Relaxed structures from a DFT study of the aqueous cleavage of the Ge-O bond of Ge(OH)3-OGe(OH)3 (a cluster model of GeO2) by HF; 1 further explicit water

They can include metastable forms and fragments. Learned potentials proposed many of the starting structures.

The reactants' complex (1 F, 2 Ge, 9 H and 8 O atoms, singlet), relaxed in B3LYP-D4 in a continuum of water:
20
pbc="F F F"
O 2.189 0.507 -1.025
Ge 0.816 1.535 -0.609
O 0.693 1.815 1.156
O 1.093 3.003 -1.547
O -0.748 0.822 -1.034
Ge -1.437 -0.796 -0.82
O -1.885 -1.064 0.892
O -2.818 -0.79 -1.919
O -0.308 -2.087 -1.233
F 1.839 -1.785 0.498
O 0.528 -0.743 2.163
H 2.175 -0.334 -0.515
H 1.421 2.357 1.504
H 0.406 3.677 -1.412
H -2.556 -0.438 1.212
H -3.37 -1.585 -1.835
H 0.487 -2.078 -0.653
H 1.243 -1.313 1.308
H 0.635 0.226 1.986
H -0.404 -0.928 1.883

The products' complex (1 F, 2 Ge, 9 H and 8 O atoms, singlet), relaxed in B3LYP-D4 in a continuum of water:
20
pbc="F F F"
O 0.991 -0.84 -2.009
Ge 0.97 -1.959 -0.646
O 1.69 -3.507 -1.093
O 1.879 -1.096 0.65
O -0.637 -2.379 -0.046
Ge -1.103 1.53 0.345
O -1.089 3.029 1.312
O -1.637 -0.031 1.055
O -0.226 1.483 -1.224
F -2.727 1.879 -0.435
O 0.661 1.155 1.26
H 0.574 0.024 -1.755
H 2.553 -3.411 -1.53
H 1.99 -1.629 1.456
H -1.866 3.57 1.094
H -1.049 -1.581 0.368
H -0.832 1.716 -1.947
H -2.596 -0.128 0.935
H 1.145 0.298 1.04
H 1.309 1.875 1.17

An intermediate (1 F, 2 Ge, 9 H and 8 O atoms, singlet), relaxed in B3LYP-D4 in a continuum of water:
20
pbc="F F F"
O 1.612 -0.979 1.776
Ge 0.585 -1.695 0.539
O 1.444 -1.532 -1.026
O 0.357 -3.364 1.072
O -0.984 -0.883 0.403
Ge -1.537 0.519 -0.56
O 0.397 1.083 -1.017
O -1.583 2.111 0.247
O -1.675 0.302 -2.328
F -3.299 0.153 -0.232
O 1.689 1.742 1.22
H 1.691 -0.003 1.656
H 1.038 -2.06 -1.734
H 1.167 2.298 1.822
H 0.925 0.327 -1.359
H -2.461 2.26 0.633
H -2.564 -0.017 -2.553
H -0.26 -3.861 0.509
H 0.901 1.427 -0.224
H 2.557 2.172 1.158

An intermediate (1 F, 2 Ge, 9 H and 8 O atoms, singlet), relaxed in B3LYP-D4 in a continuum of water:
20
pbc="F F F"
O 0.19 0.681 2.657
Ge 1.012 1.075 1.134
O 1.897 2.604 1.3
O 2.319 -0.114 0.778
O -0.046 1.064 -0.249
Ge -1.536 0.021 -0.626
O -0.516 -1.058 -1.709
O -2.359 1.439 -1.36
O -1.769 -0.432 1.111
F -2.996 -1.074 -1.083
O 1.816 -1.674 -1.177
H -0.63 0.194 2.404
H 1.322 3.345 1.55
H 2.39 -1.438 -1.927
H 0.803 -1.41 -1.428
H -3.22 1.164 -1.714
H -2.507 -1.053 1.215
H 2.786 -0.453 1.56
H -1.041 -1.798 -2.056
H 2.086 -1.085 -0.38

An intermediate (1 F, 2 Ge, 9 H and 8 O atoms, singlet), relaxed in B3LYP-D4 in a continuum of water:
20
pbc="F F F"
O -0.587 2.497 -0.608
Ge -1.424 1.19 0.232
O -1.478 1.322 1.991
O -3.028 1.102 -0.483
O -0.45 -0.321 -0.072
Ge 1.473 -0.489 0.546
O 1.434 -2.091 -0.234
O 0.793 -0.251 2.193
O 1.789 0.987 -0.432
F 3.2 -0.64 1.137
O -0.922 -1.352 -2.387
H 0.363 2.246 -0.663
H -0.7 0.831 2.348
H -1.838 -1.172 -2.655
H 2.301 -2.521 -0.153
H 1.503 -0.149 2.848
H 2.699 1.302 -0.302
H -3.65 0.577 0.05
H -0.851 -2.32 -2.371
H -0.628 -0.745 -0.986
